First-principles data

Q: What does MACE-MPA-0 (machine-learned potential) give for Zr3RuZn2 [P-3m1]?
A: The formation energy from the elements is -0.36 eV atom⁻¹.

Q: What does WC give for the (110) surface of MnAu2Zn [Fm-3m] (4.4 Å film)?
A: The theoretical bandgap energy is 0.00 eV.